DFT results

Crystal & Space group & Case & Method & Remark & Calculated band gap [eV] & expt. \\
\hline
intermetallic Fe$_2$Ir$_3$ & R-3m & - & DFT (PBEsol) & - & 0.00 & - \\
Ti5VGa6 & Immm & - & BLYP & - & 0.00 & - \\
V3Mo & Fm-3m & - & HISS & - & 0.00 & - \\
intermetallic RuCo$_4$Al$_5$ & Cmmm & - & MS-B86bl & - & 0.00 & - \\
(001)-oriented intermetallic Au$_6$CuAl$_2$ surface & Fmmm & d$_{slab}$ = 18.6 Å & HSE06 hybrid DFT & - & 0.00 & - \\
(101)-oriented N2 Te1 U2 surface & I4/mmm & d$_{slab}$ = 3.7 Å & HSEsol & doubtful & 1.15 & - \\
intermetallic MnCoPt$_2$Ni$_2$ & P2/m & - & PBEsol+DMFT & - & 0.00 & - \\
In$_5$Ge (indium germanide) & Cmmm & (100) face, d$_{slab}$ = 10.6 Å & HSE03 & - & 0.00 & - \\
(0001)-oriented intermetallic Pt$_7$Ag$_2$ surface & P-31m & d$_{slab}$ = 20.7 Å & rev-vdW-DF2 & - & 0.00 & - \\
intermetallic IrPd$_2$Sn$_4$ & R-3m & - & HSE06 hybrid DFT & - & 0.00 & - \\
(110)-oriented intermetallic RbNa$_2$Bi surface & Fm-3m & d$_{slab}$ = 8.5 Å & HSE06 hybrid DFT & doubtful: the gap is so narrow that the bands may be crossed or inverted & 0.14 & - \\
As2 O1 Se2 & C2/m & - & PBEsol+D3(BJ) & - & 0.72 & - \\
(001)-oriented intermetallic V$_3$Ru surface & Cmcm & d$_{slab}$ = 6.3 Å & HSE03 & - & 0.00 & - \\
(11-20)-oriented intermetallic SrIr$_2$CuGa$_4$ surface & R-3m & d$_{slab}$ = 8.5 Å & HSE06 hybrid DFT & - & 0.00 & - \\
Ba$_2$GaSe (barium gallium selenide) & Cmcm & - & DFT (PBEsol) & - & 0.00 & - \\
PtTe (platinum telluride) & P6$_3$/mmc & - & DFT (PBEsol) & - & 0.00 & PtTe (orthorhombic): band gap = 0 eV (a metal, no gap) \\
Mg8Sn2Se5STe4 & Pm & - & HSE03 & - & 0.70 & - \\
(110)-oriented intermetallic Ti$_3$TaRu$_4$ surface & P4/mmm & d$_{slab}$ = 8.7 Å & HSE06 hybrid DFT & - & 0.00 & - \\
intermetallic Ir$_4$Ru$_5$ & I4/mmm & - & AM05 & - & 0.00 & - \\
Ta & Im-3m & (001) surface, 11.5 Å film & HSE06 hybrid DFT & - & 0.00 & bulk Ta (Im-3m): band gap = 0 eV (a metal, no gap) \\
(110)-oriented intermetallic RuRhAl$_2$ surface & Fm-3m & d$_{slab}$ = 6.3 Å & HSE06 hybrid DFT & - & 0.00 & - \\
La2Rh2Pd & P4/mbm & (100) surface, 7.4 Å film & HSE06 hybrid DFT & - & 0.00 & - \\
intermetallic Ru$_2$CoCu & P-6m2 & - & HSE06 hybrid DFT & - & 0.00 & - \\
intermetallic TaNbVW & - & (110) slab, approx. thickness 11 Å, Ti instead of the outermost Nb & DFT (PBEsol) & - & 0.00 & - \\